DFT results

1. hexagonal ZnNiZr (space group P-62m): r²SCAN interband imaginary permittivity ε″ at 0.5 eV 102, interband imaginary permittivity ε″ at 0.75 eV 40, interband imaginary permittivity ε″ at 1 eV 26, interband imaginary permittivity ε″ at 1.25 eV 19, interband imaginary permittivity ε″ at 1.5 eV 17, interband imaginary permittivity ε″ at 2 eV 28
2. monoclinic NaK3Rb2F6 (space group C2/m): r²SCAN distance to the convex hull 39 meV per atom, atomisation energy per atom 3.74 eV/atom, density ρ 3.11 g cm⁻³
3. monoclinic Co2FeTi8 (space group C2/m): r²SCAN (ρλ)_max (worst transport axis) 35.7 ×10⁻¹⁶ Ω m²
4. SrCa2MgBr8 (space group P2/m): r2SCAN+rVV10 Br 4p orbital occupancy per atom 5.8, centroid of the occupied Br 4p PDOS (E_VBM = 0) -1.31 eV
5. Ac2PuH8 (space group Immm): r²SCAN electron effective mass for density of states calculations 6.1 m0, effective density of states in the conduction band at 300 K 3.8e+20 cm^-3, ΔE to next CB (same spin) 0.01 eV, effective hole mass 7.1 m0, valence band DOS mass 9.3 m0, effective density of states for holes at T = 300 K 7.1e+20 cm^-3
6. triclinic CdS2H2 (space group P-1): r2SCAN+SOC spin splitting of the valence band 0.00 meV, coefficient α of the SOC-induced valence-band spin splitting 0.00 eV Å, spin-orbit-induced spin splitting in the conduction band 0.00 meV, spin-splitting strength α in the conduction band 0.00 eV Å
7. tetragonal ZnIrNiTa (space group I-4m2): r²SCAN interband imaginary permittivity ε″ at 0.5 eV 50, interband imaginary permittivity ε″ at 0.75 eV 43, interband imaginary permittivity ε″ at 1 eV 32, interband imaginary permittivity ε″ at 1.25 eV 31, interband imaginary permittivity ε″ at 1.5 eV 30, interband imaginary permittivity ε″ at 2 eV 29
8. rhombohedral SnGa2NiO6 (space group R3): r2SCAN+U computed smallest direct band-gap energy Eg,dir 2.53 eV, computed band gap with SOC 2.51 eV
9. monoclinic Y2LaSrSe4 (space group P2/m): r2SCAN+rVV10 (remark: metallic, and in good metals electrons carry most of the heat) Pugh's ratio B/G 1.78, longitudinal speed of sound 4.72 km/s, S-wave velocity VS 2.68 km/s, average sound speed v_avg 2.98 km/s, Debye temperature TD 299 K, κL,min 0.64 W/(m K)
10. tetragonal In2Au6Mn (space group P42/mnm): r²SCAN V/N 18.1 Å^3/atom
11. monoclinic Sn6As2TeSe3 (space group C2/m): r2SCAN+rVV10 Sn 5s orbital occupancy per atom 1.8, centroid of the occupied Sn 5s PDOS (EF = 0) -6.20 eV, Sn 5p orbital occupancy per atom 1.9, As 4s orbital occupancy per atom 1.7, centroid of the occupied As 4s PDOS (EF = 0) -10.71 eV, As 4p orbital occupancy per atom 3.7
12. PdSi3As2 (space group P1): r²SCAN DOS at EF 0.016 per eV per atom
13. monoclinic HfCu2Li2S4 (space group C2/m): r²SCAN b-axis hole effective mass 0.39 m0, m* of holes at 9° from the a-axis 2.0 m0, hole effective mass at 9 degrees from the direction perpendicular to the ab plane 9.7 m0
14. trigonal WTlNaF6 (space group P-31c): r2SCAN+U mean Na Bader volume 8.4 Å^3, mean Tl Bader volume 32.5 Å^3, mean W Bader volume 11.3 Å^3, mean F Bader volume 17.3 Å^3
15. orthorhombic AuY3N (space group Cmcm): r²SCAN magnetization M 0.23 Bohr magnetons per atom
16. orthorhombic In4Sb3P (space group Pmm2): r2SCAN+rVV10 reflectivity at 450 nm 38 %, reflectivity at 550 nm 40 %, reflectivity at 633 nm 42 %, reflectivity at 650 nm 42 %